Compound, Symmetry, Functional, Surface formation energy [J/m2]
Hg₅Ga₂Se₈(001) surface, "I-4m2, No. 119", r2SCAN, 0.20
Zr₂GaSi₃(013) surface, "Pmma, No. 51", r2SCAN, 1.74